Simulation summary

| Compound | Space group | System | Method | γ_surf [J/m^2] |
|---|---|---|---|---|
| La2Mo2O9 | P1 | (010) surface | r2SCAN meta-GGA | 0.48 |